Simulation summary

| Crystal | Symmetry | Functional | Calculated band gap [eV] |
|---|---|---|---|
| MgTe2 | Pnnm | r²SCAN+rVV10 | 0.97 |